{"compound": "Ta4GaSn2C2", "space_group": "P-6m2", "method": "r2SCAN meta-GGA", "formation energy from the elements [eV/atom]": -0.38}
{"compound": "MgZn3Ga2Sb2N8", "space_group": "P1", "method": "r2SCAN+rVV10", "V/N [Å^3/atom]": 12.4}
{"compound": "BiSbO2S", "space_group": "P21/m", "method": "r2SCAN+D4", "V/N [Å^3/atom]": 20.0}
{"compound": "Bi5CuMo4O20", "space_group": "C2/c", "method": "r2SCAN meta-GGA", "V/N [Å^3/atom]": 15.0}